{"formula": "CuNiSn2", "sg": "#164", "xc": "r2SCAN", "formation energy [eV per atom]": -0.11}
{"formula": "GeSi4Sn", "sg": "#119", "xc": "TASK", "computed smallest direct gap [eV]": 0.667}
{"formula": "ordered InP0.5As0.5", "sg": "#115", "xc": "LDA", "formation energy [eV per atom]": -0.22}
{"formula": "B2NP", "sg": "#8", "case": "+1.5% uniaxial deformation along [010]", "xc": "r2SCAN+D3(BJ)", "longest distance from N to its first shell of neighbours [Å]": 1.548, "mean transverse strain [%]": -0.203}